Simulation summary

At the r2SCAN+rVV10 level, a surface Ni atom (bonded to H and 9 Ni; level with the adsorbate-free surface's top heavy atom; one of 4 alike) beside the adsorbed product of the step H2 → H* + H* (H2 dissociates at a bond to H) on uncovered (111) face of nickel (adsorbed at a surface density of 1.20 × 10¹⁴ per cm²) (remark: the product may have lower forms) shows an interatomic distance between bonded Ni and H atoms of 1.71 Å, a Ni-Ni bond length (min) of 2.43 Å and a d$_{max}$(Ni–Ni) of 2.47 Å.